HSE06 with r2SCAN's spin-orbit shift gives a Sb2Te3/PdSe2 heterobilayer a theoretical bandgap of PdSe2 of 2.25 eV and a theoretical bandgap of Sb2Te3 of 0.718 eV. r2SCAN+rVV10 with HSE06 band edges predicts that CaF2 (111) on a PrNbO4 (110) substrate, coincidence cell 2 (remark: 4f levels left out) has a barrier height for holes going from CaF2 to PrNbO4 of -3.13 eV and a barrier height for electrons going from PrNbO4 to CaF2 of 1.13 eV.